Calculated properties

1. rhombohedral Mg2Ni3Sb (#166): DFT-r2SCAN reflectance (450 nm) 49 %, reflectance (550 nm) 50 %, reflectance (633 nm) 59 %, reflectance (650 nm) 60 %
2. monoclinic Sr4Ir3C5 (#12), Ir-193 Mossbauer data: DFT-r2SCAN mean isomer shift against Ir metal 0.62 mm/s
3. monoclinic Y2NiPdO6 (#14): r2SCAN+U elastic constant (C11) 262 GPa, elastic constant (C12) 158 GPa, elastic constant (C13) 120 GPa, elastic constant (C22) 309 GPa, elastic constant (C23) 147 GPa, elastic constant (C33) 276 GPa
4. cubic Mg3Si6P8 (#212): DFT-r2SCAN energy above hull 8 meV/atom, cohesive energy 3.95 eV/atom, density 2.26 g/cm³
5. monoclinic NiCuZn (#15): DFT-r2SCAN colour CIELAB (L*) 82, colour CIELAB (a*) 2, colour CIELAB (b*) 2, colour CIELAB (C*) 3
6. NpHAt2 (R3m): r2SCAN+rVV10 electron mass (in the ab plane) 5.9 m_e, electron mass (along c) 2.0 m_e
7. Cs2CeBr2Cl4 (I4/mmm): r2SCAN+rVV10 volume 34 Å³/atom
8. triclinic C6H7ClN2O2 (#2): r2SCAN+rVV10 elastic constant (C44) 6.9 GPa, elastic constant (C55) 8.4 GPa, elastic constant (C66) 2.6 GPa, elastic constant (C14) -7.9 GPa, elastic constant (C15) 3.6 GPa, elastic constant (C16) -2.1 GPa